Calculated properties

CrB, thin (001)-oriented layer, thickness of about 9 Å, with substitution of the outermost Cr by Nb by optB86b-vdW -> N(E) within ~0.2 eV of EF 0.737 states/eV per atom
NiCu2Al (No. 216), (110)-oriented surface, slab thickness = 10.1 Å by DFT-PBE -> vacuum work function 4.8 eV
Mg6CoNi2 (No. 3) by DFT-PBEsol -> net magnetization 0.1 μB/atom
β-FeB (No. 62), (001)-oriented surface, slab thickness = 7.9 Å by DFT-PBE -> net magnetization 0.8 μB/atom
SnGeNBr, 2D slab by SevenNet-0 (machine-learned potential) (remark: doubtful: it relaxed to a cell whose proportions differ from the given one's by over 8%) -> formation enthalpy -0.1 eV per atom
CdSnPBi (R3m) by PET-MAD-S 1.6 (machine-learned potential) -> V/N 32 Å^3/atom
CsRbTeBr6 (No. 216), neutral tellurium vacancy, 36-atom supercell by DFT-PBE -> total magnetic moment per cell 2 Bohr magnetons, highest spin magnetic moment among all atomic sites 0.569 Bohr magnetons
ordered Hf0.5Ti0.5O2 (No. 51), nitrogen substitutional on oxygen (next to 3 Hf), with 6.25% nitrogen by DFT-PBE -> cell parameter a 3.966 Å, unit cell dimension b 3.904 Å, c lattice constant 10.18 Å, mean dopant–neighbour distance over the 3 closest atoms 2.145 Å, change in average atomic volume 0.978 %
wurtzite MgTe, neutral magnesium vacancy, supercell size: 36 atoms, chemical potential limit: Te-rich by AM05 (remark: doubtful: it includes the strain energy of another functional's geometry) -> formation energy E_f 2.3 eV
ordered InP0.5As0.25Sb0.25 (No. 25) by DFT (LDA) (remark: doubtful) -> Hill shear modulus 28.22 GPa, isotropic Young's modulus in the Voigt–Reuss–Hill (VRH) scheme 73.23 GPa, isotropic Poisson ratio (VRH) 0.298, empirically estimated Vickers hardness 4.261 GPa, aggregate compressional wave velocity VP 4.263 km/s, polycrystalline shear wave velocity 2.288 km/s
In6PSb5 (No. 164) by SCAN -> N(E) within ~0.4 eV of EF 0.518 states/eV per atom
beta-Ga2Se3 (Cc), (010) surface, 5.8 Å film by GLLB-SC -> calculated energy band gap 2.9 eV; vs expt.: bulk Ga2Se3 (β, Cc): band gap = 1.98 eV (300 K, electrical)
Cs2P3 (No. 69) by PBE0 -> calculated gap between the highest occupied and lowest unoccupied levels 2.005 eV
ordered Sn0.5Ge0.5Sb (No. 160) by MACE-MPA-0 (machine-learned potential) -> V/N 33 Å^3/atom
TiNbC2 (No. 166), phosphorus substitutional on carbon, substitution level 1/14 by PET-OMat-S (machine-learned potential) -> substitution energy E_sub 1.1 eV
RuO2 (Pa-3), neutral Ru vacancy, 24-atom cell, O-rich by MACE-MPA-0 (machine-learned potential) -> formation energy E_f -0.4 eV